First-principles data

Within HSE06 hybrid DFT, substitutional Er (Er<sub>Si</sub>) in Si-I (net charge -1, off-centre Er in the optimised geometry) (remark: from a small supercell, whose images affect the defect strongly; rough, as an atom is too loosely held to be harmonic) is found to have an on-site force constant of Er along the softest direction of 5.2 eV/Å², an Er self-force constant in the principal direction of intermediate stiffness of 5.2 eV/Å² and an on-site IFC of Er (stiffest axis) of 11.6 eV/Å².
Within r2SCAN meta-GGA, a substitutional Er impurity at the Ga site (Er<sub>Ga</sub>) in wurtzite GaN (zero net charge) is found to have an on-site force constant of Er along the softest direction of 19.6 eV/Å², an Er self-force constant in the principal direction of intermediate stiffness of 23.1 eV/Å² and an on-site IFC of Er (stiffest axis) of 23.1 eV/Å².